Within harmonic transition-state theory on optB88-vdW//rev-vdW-DF2, the reaction Ti(N(CH3)2)4* → Ti(CH3NCH2)(N(CH3)2)3* + H* on Si-terminated C54-TiSi2(111) precovered with 3.9 N(CH3)2 per nm² (1.82 nm² cell) (remark: the same calculation in rev-vdW-DF2 missed its lab check on clean surfaces' barriers; the search may have missed a lower arrangement of the layer; may be too fast, as any rise to the separated fragments isn't counted) is found to have a 200 °C forward rate constant, log10(k/s⁻¹) of -3.2, a 300 °C forward rate constant, log10(k/s⁻¹) of -0.5, a 400 °C forward rate constant, log10(k/s⁻¹) of 1.4 and a log10 of the probability of reaction per impinging gas molecule at 300 °C, provided the layer does not block it of -11.9. Within ωB97X-D3(BJ), the product-side complex in the gas-phase protolytic ligand exchange MoH₂Cl₂ + H₂ → MoH₃Cl + HCl (triplet multiplicity) is found to have a molybdenum–chlorine distance for the bond that the reaction cleaves of 2.61 Å, a molybdenum-chlorine bond order from Mayer analysis for the bond that the reaction breaks of 0.36, a H···H separation for the bond broken by the reaction of 2.88 Å, a MBO(H–H), bond broken by the reaction of 0.00, a Mo-H internuclear distance for the bond formed in going from reactants to products of 1.68 Å and a Mo-H Mayer bond order (bond formed by the reaction) of 0.98. Within r2SCAN+rVV10, a single tin adatom at the B-type step edge, with its triangular microfacet, on rhodium (111) (remark: the slab's magnetism may be an artefact) is found to have an energy at the lower step edge relative to the terrace of -0.788 eV. Within transition-state theory on HSE06-D3(BJ)//r2SCAN+rVV10, the reaction H* + H* → H2(g) (recombinative desorption) at two bonded surface atoms (In-H and P-H) on otherwise clean InP(110) (1.47 nm² cell) (remark: r2SCAN+rVV10 missed its lab check on barriers; a higher saddle may lie on the way) is found to have a log10[k(400 °C)/s⁻¹] of 0.6, a log10[k(550 °C)/s⁻¹] of 2.9 and a log10[k(700 °C)/s⁻¹] of 4.5.